Crystal  Space group  Case  Method  Result
Ba3NAs  Pm-3m  uniaxial strain ε = +1% along [111]  PET-OMat-S (machine-learned potential)  energy relative to the unstrained cell 0.606 meV/atom; uniaxial stress, positive in tension 0.583 GPa
molybdic oxide  -  two-dimensional crystal  LDA  electron effective mass 0.57 m_e